formula	case	method	remark	ν̃_harm [cm^-1]
α-cristobalite SiO₂(101) surface with 4.9 single silanol groups per nm²	band of the Si-O stretch of OH bonded to Hf and Si (one mode per cell) at the reacting site after the step O-HfCl3* + iPrOH → O-HfCl2(OiPr)* + HCl (earlier: HfCl4 binds at O-H and loses Cl as HCl), cell covering 1.6 square nanometres	rev-vdW-DF2	such values missed their lab check in r2SCAN+rVV10; the product may have lower forms	813